Ru (P63/mmc), ordered alloy with In substituting for 1 of 16 Ru atoms, electrically neutral P-6m2 cell of Ru15In, tensile test along [0001], fully relaxed apart from the imposed strain; DFT-r2SCAN (remark: run without spin, though a magnetic state lies lower at the highest stress); interatomic distance for the most elongated Ru–Ru neighbor pair under 12.5% tensile strain 3.039 angstrom; interatomic distance for the most elongated Ru–Ru neighbor pair under 15% tensile strain 3.128 angstrom; interatomic distance for the most elongated Ru–Ru neighbor pair under 17.5% tensile strain 3.215 angstrom